Calculated properties

amorphous multicomponent oxide with In, Ga and Zn cations in a mole ratio of 1:4:1, O atom (bonded to 1 In, 2 Ga and 1 Zn; 3.37 Å from the defect) at interstitial H (charge -1; as a hydroxyl; nearest metals Ga at 2.4 Å, In at 2.7 Å, Ga at 3.0 Å, Ga at 3.3 Å and Ga at 3.4 Å) / LAK on r²SCAN geometries (remark: such values missed their lab check; a learned potential made the glass; metals trap two of the electrons, and in HSE06 such forms are almost never as stable as charge +1; includes a lasting rearrangement of the glass; the sign means little, as η is near 1) / quadrupole coupling C_Q of ¹⁷O 2.08 MHz
gaseous MnOCl, name: chlorooxomanganese / G0W0@ωB97X-D3(BJ)//ωB97X-D3(BJ) (remark: not checked against measurements; spin-contaminated) / binding energy of occupied level 7 (counted from the highest, with levels of like energy grouped) 12.4 eV / binding energy of occupied level 8 (counted from the highest, with levels of like energy grouped) 13.8 eV / binding energy of occupied level 9 (counted from the highest, with levels of like energy grouped) 14.1 eV / binding energy of occupied level 10 (counted from the highest, with levels of like energy grouped) 14.1 eV / binding energy of occupied level 11 (counted from the highest, with levels of like energy grouped) 14.2 eV / binding energy of occupied level 12 (counted from the highest, with levels of like energy grouped) 14.7 eV
Pca2₁ ZrO2 with Ba on 6.25% and Nb on 12.5% of the cation sites, no applied stress, Zr26Nb4Ba2O64 quasirandom supercell (one configuration), homogeneous reversal via polar-spacer layer interchange / r²SCAN+rVV10 (remark: not checked against measurements) / switching barrier 35.9 meV per formula unit / energy of the reversed state relative to the start, with the dopants left in place -6.7 meV per formula unit / spontaneous polarization (half the charge switched along c) 49.3 μC/cm²
CO* → C* + O* on mixed Ni/Si-terminated NiSi(111) with 8.6 CO/nm² preadsorbed, supercell area of 1.16 nm² / harmonic transition-state theory on r²SCAN+rVV10//rev-vdW-DF2 (remark: the same calculation in rev-vdW-DF2 missed its lab check on clean surfaces' barriers; the surface itself rearranges; the layer rearranges into a higher form than its reference, and a lower one may exist; the barrier may be far too high, as the path may not begin at the reactant's lowest pose) / log10 of the backward rate constant in s⁻¹ (300 °C, per site at unit coverages) -12.5
amorphous Ga-Zn oxide (Ga:Zn = 5:1), H atom (of a hydroxyl; nearest O at 0.972 and 2.20 Å; its O has Ga at 1.87 Å (which has 4 O), Ga at 2.19 Å (5 O)) at interstitial H (charge +1; as a hydroxyl; nearest metals Ga at 2.3 Å, Ga at 2.8 Å, Ga at 2.9 Å, Zn at 2.9 Å and Ga at 3.1 Å) / LAK on r²SCAN geometries (remark: such values missed their lab check, which had only other elements; a learned potential made the glass) / quadrupole coupling C_Q of ²H 0.280 MHz / field-gradient asymmetry η 0.06
corundum (aluminum(III) oxide), Ir_Al center, charge +2, spin 1, about C1 symmetry, nucleus: Ir with 6 O at 1.87 to 1.98 Å, part of the defect and with the most spin / DD-PBE0 on HSE06 geometries (remark: transition-metal guests' couplings missed their lab check; much of the isotropic part may be the PAW potential's error; the PAW potential made test molecules' isotropic parts too large; the orbital term is left out, and may be large; the isotropic part lacks core polarization) / isotropic ¹⁹³Ir hyperfine coupling a -92.3 MHz
clean Ru(10-10) surface after uptake of 1.1 Cl atoms/nm², 0.92 nm² supercell / r²SCAN+rVV10 (remark: from a provisional projection; its electronic state is in doubt; r2SCAN+rVV10's magnetism here may be an artefact) / mean ICOHP of the intact back bonds to Ru before the modification (surface Ru bonded to 1 Cl of the added atoms) -1.64 eV / mean ICOHP of the intact back bonds to Ru after the modification (surface Ru bonded to 1 Cl of the added atoms) -1.55 eV
otherwise hydrogen-terminated Si(110) surface, band of the Si-H stretch of SiH bonded to Ge and two Si (one mode per cell) beside the reacting site before the step GeH4(g) → GeH3* + H* (at two bonded surface atoms (bare Ge and bare Ge)), 1.3 nm² surface cell / rev-vdW-DF2 / harmonic wavenumber 2049 cm-1
single Ir atom adsorbed on V(110) / PBEsol (remark: the same calculation in r2SCAN+rVV10 missed its lab check on metal adatoms) / adsorption energy from the free atom (negative if bound) -8.790 eV
gaseous VF4, name: vanadium tetrafluoride / binary-encounter-Bethe (BEB) theory on G0W0 levels//ωB97X-D3(BJ) (remark: not checked against measurements; a structure keeps a stray imaginary mode) / total electron-impact ionization cross section at 12 eV 0.0127 Å² / total electron-impact ionization cross section at 15 eV 0.0653 Å² / total electron-impact ionization cross section at 20 eV 1.05 Å² / total electron-impact ionization cross section at 30 eV 3.41 Å² / total electron-impact ionization cross section at 50 eV 5.97 Å² / total electron-impact ionization cross section at 70 eV 7.15 Å²
amorphous indium-zinc oxide (2:1 In:Zn), Zn atom (neighbours O at 1.84, 1.88 and 1.92 Å; nearest metal Zn at 2.71 Å; 2.68 Å from the defect) at an O vacancy (charge +2; the missing O was bonded to 1 In and 3 Zn; nearest metals Zn at 1.8 Å, Zn at 2.0 Å, In at 2.7 Å, Zn at 2.7 Å and In at 3.3 Å) / LAK on r²SCAN geometries (remark: such values missed their lab check; a learned potential made the glass) / quadrupole coupling C_Q of ⁶⁷Zn 53.7 MHz / field-gradient asymmetry η 0.37
amorphous multicomponent oxide with In, Ga and Zn cations in a mole ratio of 2:3:1, O atom (bonded to 1 In and 2 Ga at 1.85 to 2.15 Å), melt-quench model no. 5, without defects / r2SCAN (remark: such values missed their lab check; a learned potential made the glass) / quadrupole coupling C_Q of ¹⁷O 5.62 MHz / field-gradient asymmetry η 0.72